We ran r2SCAN meta-GGA on cubic MgRh₂Ga (space group Fm3̄m, no. 225) and found that its ε_2^inter(0.5 eV) is 14, its ε_2^inter(0.75 eV) is 15, its ε_2^inter(1 eV) is 15, its ε_2^inter(1.25 eV) is 15, its ε_2^inter(1.5 eV) is 15 and its ε_2^inter(2 eV) is 15.
We ran r2SCAN meta-GGA on tetragonal SrMgAu₅ (space group I4̄m2, no. 119) and found that its CIELAB lightness is 87, its colour parameter a* is -4, its CIE 1976 b* coordinate is 12 and its colour coordinate C* (CIELAB) is 13.
We ran r2SCAN meta-GGA on orthorhombic MnAlSi (space group Pnma, no. 62) and found that its bulk/shear modulus ratio is 1.23, its longitudinal speed of sound is 8.79 km s⁻¹, its transverse sound velocity is 5.48 km s⁻¹, its average sound velocity is 6.04 km s⁻¹, its Θ_D is 789 K and its minimum lattice thermal conductivity κ_min is 2.1 W/(m·K).
We ran r2SCAN meta-GGA on hexagonal ScAuZn (space group P6̄m2, no. 187) and found that its ħω_p (intraband, unscreened) is 4.70 eV, its minimum unscreened plasma energy over polarizations is 4.27 eV, its lowest plasmon frequency is 11.78 eV, its LSPR quality factor −ε′/ε″ (λ = 633 nm) is 0.43, its opaque-surface solar absorptance α_sol is 38 % and its light transmittance τ_v of a 10 nm layer is 33 %.